{"formula": "KTaO3/La0.5Bi0.5Ga0.75Sc0.25O3 heterojunction, (001) orientation, at the in-plane lattice constant of AgNbO3", "xc": "a dielectric-dependent hybrid+SOC", "remark": "this method failed a lab check: barrier for electrons", "electron barrier from the first layer into the second [eV]": 0.868}
{"formula": "Ni(111)/La2O3(0001) (A-type sesquioxide structure) interface", "xc": "r2SCAN+rVV10", "spacing [Å]": 1.70}
{"formula": "P4/nmm PrOBr(001) with a Fm-3m NiO(100) overlayer", "xc": "r2SCAN+rVV10 with HSE06 band edges", "remark": "4f levels left out", "valence offset (film less substrate) [eV]": 2.08, "conduction offset (film less substrate) [eV]": 1.33}
{"formula": "P63/mmc Mg(10-10)/Cmc21 Si2N2O(110) stack", "xc": "r2SCAN+rVV10", "shortest distance across [Å]": 2.11, "interface dipole [eV]": -0.0871}